* LaY3Po4 (Pm-3m, no. 221): PET-MAD-S 1.6 (machine-learned potential) formation energy -1.18 eV per atom
* Sb6SSe3Te5 (Cm, no. 8): r²SCAN+D4 formation energy -0.18 eV per atom
* Sc5AsTe5 (C2/m, no. 12): DFT (LDA) (remark: doubtful: it includes the strain energy of another functional's geometry) formation energy -1.34 eV per atom
* Sr2OSe (Cmcm): DFT-PBEsol formation energy -2.34 eV per atom